Simulation summary

| formula | space group | case | method | remark | result |
|---|---|---|---|---|---|
| amorphous sp²-bonded BN | - | one Kr atom, at one cell's lowest site, centred 2.76 Å from the nearest atom of the undisturbed glass, closest contact Kr to N 3.01 Å | PBE0-D3(BJ) on r²SCAN+rVV10 geometries | not checked against measurements; the glass is a bond-switching model | incorporation energy relative to the isolated gas species (negative if bound) 0.31 eV |
| amorphous Si3N4 with 4.3×10¹⁴ cm⁻² NH2 and 4.3×10¹⁴ cm⁻² NH | - | reaction [C2H4S2]H* + MoO2Cl2 → [C2H4S2]MoO2Cl* + HCl at a full inhibitor layer of 1,2-ethanedithiol (bound by ethanedithiol + NH2* → C2H5S2* + NH3; 3.4 per nm²), 1.16 nm² periodic slab, gas held at 10 Pa | transition-state theory on optB88-vdW//r²SCAN+rVV10 | not checked against measurements; its edge-sharing tetrahedra may be unusually reactive; one patch of a glass that a learned potential made; the reference layer relaxed to a lower form; the slab has a lower form; with estimated vibrations | activation energy for reaction out of the adsorbed state from the Arrhenius equation at 400 °C 0.87 eV; log10 of the rate constant from the adsorbed state in s⁻¹ at 400 °C 6.7; log10 of the rate constant of the reverse reaction in s⁻¹ at 400 °C 8.3; log10 of the reactive uptake coefficient at 400 °C -6.3 |
| alpha-AlF3 | R-3c | point defect Ti_i | DD-RSH-CAM | a lower state may be missing; less sure for a partly filled d or f shell; a charge may not be stable; the host's gap may be too wide; this method missed its lab check | (3−/2−) charge transition level above the VBM 15.38 eV; (3−/2−) charge transition level below the CBM 0.13 eV |
| Au | Fm-3m | interstitial H | PBEsol + defect scattering theory | - | residual resistivity increase per at.% of defects, dilute limit 1.01 μΩ cm per at.% |
| t-phase ZrO2 (P42/nmc) with 6.25% Sr (cation-site basis) and 3.12% compensating O vacancies (O-site basis) | - | in-plane cell vectors of the polar phase's (001) plane scaled by 0% biaxial strain, own orientation of lowest energy, one special quasi-random Zr30Sr2O62 cell | LDA | the same calculation in r2SCAN+rVV10 missed its lab check | average clamped static dielectric constant 54.5; static ε_zz at fixed strain, z along the film normal and the fourfold axis normal to z 84.6; minimum principal value of the static relative permittivity tensor at fixed strain 24.2; middle eigenvalue of the static dielectric tensor at fixed strain 42.8; maximum principal static dielectric constant, strain-clamped 96.6 |
| aqueous complex formation ([Ni(H2O)6]^2+ + C4H4O6^2- = [Ni(C4H4O6)(H2O)5] + H2O) | - | ligand, in any protonation state: L-tartrate | ωB97M-V/SMD//B3LYP-D4 with 12 explicit outer waters | this method missed its lab check; the method's mean absolute error on like measurements is 1.8 log units | log10 K_assoc at T = 25 °C 6.2; standard reaction free energy ΔG° at 25 °C -35.2 kJ mol⁻¹ |
| acid–base equilibrium [CoCl(H2O)5]²⁺ ⇌ H⁺ + [CoCl(OH)(H2O)4]⁺ in aqueous medium | - | - | r²SCAN-D4/SMD//B3LYP-D4 with 12 explicit outer waters | the same calculation in ωB97M-V/SMD missed its lab check; the method's mean absolute error on like measurements is 2.6 log units; a species may have a lower form | ionisation constant pKa at 25 °C 1.7 |
| uncovered (0001) face of cobalt | - | surface Co atom (bonded to 9 Co, and to C and N of the adsorbate; level with the adsorbate-free surface's top heavy atom) beside the adsorbed product of the step aniline → NHPh* + H* (aniline dissociates at a bond to H), adsorption density 1.19 nm⁻² | RPBE ΔSCF on r²SCAN+rVV10 geometries | its lab check passed, but had no case like this; the product may have lower forms; about the mean of a spin-split line | XPS chemical shift of Co 2p3/2 from the substrate component -0.17 eV |
| amorphous hydrogenated silicon carbide (a-SiC:H) containing 42 at.% hydrogen (Si40C44H60 model) | - | reaction Si-H + HF → Si-F + H2 of one molecule with one Si-H bond, one representative 1.51 Å bond, attacked Si coordinated by 1 H and 3 C, leaving H by 1 Si | r²SCAN on r²SCAN+rVV10 geometries | the same calculation in r2SCAN+rVV10 missed its lab check on reaction energies; the glass is a bond-switching model | E_products − E_reactants (free molecule and empty glass as reactants, byproduct removed to the gas phase) -1.36 eV |
| bare TiSi2 (001) substrate (C54 phase) | - | Si atom (in SiH3; bonded to 3 H, and to 2 Si and 2 Ti of the surface) of reacted Si2H6 (split into 2 × SiH3 (on Si and Ti)), adsorption density 0.64 nm⁻² | PBEsol ΔSCF on r²SCAN+rVV10 geometries | not checked against measurements; the thin slab distorts; the surface is metastable, as it has a lower form; other products may be lower | Si 2p3/2 binding energy shift with respect to Si bound to 3 H and another Si in gaseous Si2H6 (adsorbate-free surface's work function added) -2.56 eV |
| amorphous InGaZnO4 | - | O atom (bonded to 1 In, 1 Ga and 2 Zn; 3.68 Å from the defect) at an O vacancy holding one H (charge +1; as H on metal; the missing O was bonded to 2 In and 1 Zn; nearest metals In at 2.1 Å, In at 2.1 Å, Zn at 2.3 Å, Ga at 2.9 Å and Zn at 3.1 Å) | LAK on r²SCAN geometries | such values missed their lab check; a learned potential made the glass; the structure isn't a minimum in HSE06 | ¹⁷O quadrupole coupling C_Q (eQV_zz/h) -3.03 MHz |
| amorphous In-Ga-Zn oxide (In:Ga:Zn = 1:3:2) | - | Zn atom (bonded to 4 O; 3.50 Å from the defect) (the lower in coupling of 2 such) at an O vacancy holding one H (charge -1; as H on metal; the missing O was bonded to 3 Ga; nearest metals Ga at 1.4 Å, In at 2.1 Å, Zn at 2.4 Å, Ga at 3.3 Å and Ga at 3.4 Å) | r2SCAN | such values missed their lab check; a learned potential made the glass; metals trap two of the electrons, and in HSE06 such forms are almost never as stable as charge +1 | ⁶⁷Zn quadrupole coupling constant (C_Q) 14.3 MHz; EFG asymmetry parameter η 0.63 |
| gas-phase reaction SeCl2 + NH3 → SeCl(NH2) + HCl | - | - | r²SCAN-D4//PBE0-D3(BJ) | not checked against measurements | enthalpy change of the reaction at 298 K 1.2 kJ mol⁻¹ |
| amorphous oxide with a metal composition of In:Ga:Zn = 4:2:3 | - | O atom (bonded to 2 In and 2 Zn at 1.93 to 2.38 Å), quenched structure 1, no defects | r2SCAN | such values missed their lab check; a learned potential made the glass | ¹⁷O quadrupole coupling C_Q (eQV_zz/h) 2.12 MHz; EFG asymmetry parameter η 0.46 |
| gaseous Cu(acac) | - | name: (acetylacetonato)copper | r²SCAN-D4//ωB97X-D3(BJ) | not checked against measurements | EA_ad 0.51 eV; negative-ion vertical detachment energy 1.13 eV |
| H2 on chlorine-covered, Al-terminated θ-CuAl2(001) (Cl coverage 9.6 nm⁻²) | - | A = 1.46 nm² | rev-vdW-DF2 | this method missed its lab check on clean surfaces; the surface itself rearranges; the layer has a lower arrangement that the search missed; may include a further rebuilding of the surface | E_ads (negative if bound) -0.11 eV; ΔE_ads relative to the clean surface (positive = weaker adsorption) -0.05 eV |
| pair of neutral Ar and Pd atoms in vacuum | - | lowest electronic state found, relative to the separated-atom limit | scalar-relativistic LDA | not checked against measurements | interatomic potential at 2 Å -0.007 eV; interatomic potential at 2.2 Å -0.482 eV; interatomic potential at 2.4 Å -0.517 eV |
| reaction Sc(Cp)* + H* → Sc* + CpH* on Al/Sc-terminated Al3Sc(111) | - | - | r²SCAN+rVV10//rev-vdW-DF2 | this method puts whole depositions too far uphill | ΔE_rxn (species adsorbed separately) 2.29 eV |
| HBr/InP(110) (8.2 molecules nm⁻² adsorbed on the clean surface) | - | reaction HBr(g) → HBr(surface, split or whole), cell area 1.47 nm² | HSE06//r²SCAN+rVV10 | r2SCAN+rVV10 missed its lab check on metals; a rebuilt layer, which a real surface needn't reach | integral reaction energy at this coverage, averaged from zero coverage -1.12 eV; mean energy of reaction for raising the coverage from 6.1 per nm² to this value -0.76 eV |
| greenockite (CdS) | - | point defect As_S | HSE06 | - | shortest As–Cd separation, defect charge 0 2.57 Å; off-center distance of the As dopant, charge state 0 0.07 Å |
| reaction of MoCl4 gas with 2 CH3CH(CH3)OH gas to form solid molybdenum, 2 CH3C(CH3)O(g) and 4 HCl(g) | - | - | r²SCAN+rVV10//rev-vdW-DF2 | this method missed its lab check, putting depositions too far uphill | electronic contribution to the reaction energy 2.55 eV; reaction free energy ΔG(T = 200 °C, p_i = 1 bar for each gas) 0.09 eV; reaction free energy ΔG(T = 300 °C, p_i = 1 bar for each gas) -0.32 eV; reaction free energy ΔG(T = 400 °C, p_i = 1 bar for each gas) -0.74 eV |
| RuAl (CsCl structure) Σ3 (111)[1-10] STGB containing Co substituted for Al | - | GB solute coverage = 6.49 atoms nm⁻² | r²SCAN + Landauer transport | this method missed its lab check on pure metals' clean boundaries; what a magnetic solute adds depends strongly on the functional; may not be converged | spin-resolved specific resistance (spin up) 5.06 fΩ m²; spin-down specific resistance 4.09 fΩ m² |
| SiHI3* → SiI3* + H* on the Si-terminated tetragonal WSi2(112) surface | - | - | harmonic transition-state theory on rev-vdW-DF2 | this method missed its lab check on barriers; further bonds break past the saddle | log10 of the reverse rate constant in s⁻¹ at 300 °C, per site at unit coverages -0.4; log10 of the reaction probability per incident gas molecule at 300 °C 0.0 |
| perovskite SrTiO3 with 3 Ba for Sr in 4 formula units | - | lowest arrangement found, (111) film clamped to the lattice of SrRuO3, space group Pm, pseudocubic axes a ≤ b ≤ c, single domain at 0 K and fixed strain | PBEsol | the same calculation in r2SCAN+rVV10 missed its lab check; functionals disagree over twofold along one direction; for one orientation of the dopants; the cell is polar, so this may be a frozen ferroelectric's response; omits the quantum motion that keeps real SrTiO3 non-polar | average static dielectric constant 96.2; out-of-plane static dielectric constant 72.0; a-axis static dielectric constant 101; static dielectric constant along b 93.9; static dielectric tensor component ε_cc 93.9 |
| gaseous CaMe⁺ | - | singlet, cation of: methylcalcium | ωB97X-D3(BJ) | - | Ca Hirshfeld charge 1.28 e; Hirshfeld charge on the CH₃ ligand -0.28 e |
| N on O's site in amorphous In-Ga-Zn oxide (In:Ga:Zn = 3:1:2) | - | at an O site originally bonded to Ga at 1.85 Å, Zn at 2.02 Å, Zn at 2.05 Å, In at 2.11 Å, Fermi level at the conduction band minimum, against ½N2 and ½O2 | HISS | a learned potential made the glass; not checked against measurements, and a related check on crystals missed; a single hole may be bound too weakly; one site in one model | formation energy of the defect in the 0 charge state 5.05 eV |
| amorphous oxide with a metal composition of In:Ga:Zn = 5:1:6 | - | metal with a share of the trapped electrons at an O vacancy (charge 0) | r2SCAN | such values missed their lab check, which had only other elements; a learned potential made the glass; some sites may ionize in a larger cell; some sites include a lasting rearrangement of the glass | mean absolute ¹¹⁵In NQCC (C_Q) for 15 sites occupied by In 243 MHz; min. absolute ¹¹⁵In QCC (C_Q, 15 In sites) 79 MHz; ¹¹⁵In C_Q magnitude (max. of 15 In sites) 351 MHz; variability (1 SD) in the magnitude of the ¹¹⁵In QCC (C_Q) across 15 In-occupied sites 74 MHz; absolute value of C_Q(¹¹⁵In), averaged over the 8 sites with 3-fold oxygen coordination 246 MHz; absolute value of C_Q(¹¹⁵In), averaged over the 6 sites with 4-fold oxygen coordination 237 MHz |
| Ga2O3 with an amorphous structure | - | Ga atom (bonded to 4 O; 3.84 Å from the defect) at interstitial H (charge -1; as a hydroxyl; nearest metals Ga at 2.4 Å, Ga at 2.4 Å, Ga at 2.8 Å, Ga at 3.0 Å and Ga at 3.3 Å) | r2SCAN | such values missed their lab check; a learned potential made the glass; metals trap two of the electrons, and in HSE06 such forms are almost never as stable as charge +1; includes a lasting rearrangement of the glass | C_Q (e²qQ/h) of ⁷¹Ga 20.9 MHz; EFG asymmetry parameter η 0.87 |
| the aqueous conversion of [Pb(C3H4N2)(OH)(H2O)2]⁺ (distorted seesaw, singlet, ligand bound by 1 ring N, protonated at ring N) to [Pb(C3H4N2)(OH)(H2O)]⁺ (trigonal pyramidal, singlet, ligand bound by 1 ring N, protonated at ring N) | - | balanced by liquid water; ligand, in any protonation state: pyrazole | ωB97M-V/SMD//B3LYP-D4 with no outer waters | not checked against measurements | standard free energy change ΔG° at 25 °C -3.7 kJ mol⁻¹ |
| ZnEt2 adsorbed on bare GaN(10-10) | - | molecularly adsorbed at 0.55 per nm² | r²SCAN+rVV10 | not checked against measurements; at best metastable, as a reacted form is lower in r2SCAN+rVV10 | adsorption energy E_ads (negative = exothermic) -1.63 eV |
| a-Ga-Zn-O (cation ratio Ga:Zn = 1:2) | - | O atom (bonded to 1 Ga and 2 Zn; 3.35 Å from the defect) at interstitial H (charge -1; as a hydroxyl; nearest metals Zn at 2.5 Å, Zn at 2.7 Å, Zn at 2.8 Å, Ga at 2.9 Å and Ga at 3.0 Å) | HSE06 on r²SCAN geometries | such values missed their lab check; a learned potential made the glass; it may ionize in a larger cell; metals trap two of the electrons, and in HSE06 such forms are almost never as stable as charge +1 | ¹⁷O quadrupole coupling C_Q (eQV_zz/h) 5.26 MHz |
| single Ta dopant replacing a host atom 5.2 Å under the Rh(110) surface | - | - | rev-vdW-DF2 | this method missed its lab check on pure metals | E_f(Ta_Rh) with respect to solid Ta and Rh -2.11 eV |